Calculated properties

compound	space group	theory	result
AlB2BiO6	R-3, #148	HSE06	HSE06 Fermi surface complexity factor for electrons 2.8; HSE06 electron effective mass along the lightest direction 3.19 mₑ; m_e* (HSE06, heaviest direction) 4.74 mₑ; minimum vertical separation between the two lowest conduction bands near the CBM (HSE06) 1.83 eV; assured n-type complexity factor calculated with the HSE06 hybrid functional 2.8; assured m*_DOS,e (HSE06) 6.85 mₑ
AgAlGeSe4	I-4, #82	r²SCANh, of the electrons alone, at long wavelengths	birefringence 0.020; RI 2.540